Simulation summary

[HSE06] Pb3SnSe3Te (space group Amm2), neutral Te vacancy, 32-atom cell: calculated occupied-unoccupied gap = 0.056 eV